At the RPBE//r2SCAN+rVV10 level, the removal of one surface atom as SiH3(g) on clean (2×2) adatom-reconstructed Si(111) surface, with rest atoms, after uptake of 10.4 H atoms/nm² (simulation cell with a 1.53 nm² cross-section parallel to the surface) (remark: not checked against measurements; a rebuilt layer, which a real surface needn't reach; an upper bound) shows an energy required for removal at the least strongly held site found, any ligands being taken from the surface of 2.62 eV.